Computed values

1. Fe8Si (I4/mmm), (101) surface, 9.3 Å film: DFT (r2SCAN) density of states within about 0.2 eV of the Fermi energy 0.623 states/eV per atom, spin polarization near EF -46.54 %, maximum spin magnetic moment on a single atom 2.948 Bohr magnetons
2. Au5Zn4Al (P4/mmm), (110) facet, 8.9 Å film: HISS density of states within about 0.2 eV of the Fermi energy 0.217 states/eV per atom
3. TiMn2Ga5 (I4/mmm), (100) facet, 5.7 Å film: vdW-DF-C09 density of states within about 0.2 eV of the Fermi energy 0.764 states/eV per atom, spin polarization near EF -15.30 %, maximum spin magnetic moment on a single atom 3.110 Bohr magnetons
4. Hf2NbCN2 (I4mm): optB86b-vdW density of states within about 0.2 eV of the Fermi energy 0.303 states/eV per atom